SrPt2GaAl (I-4m2) by DFT-r2SCAN -> nearest neighbours (Pt–Al) 2.53 Å, nearest neighbours (Pt–Ga) 2.53 Å, nearest neighbours (Sr–Pt) 3.30 Å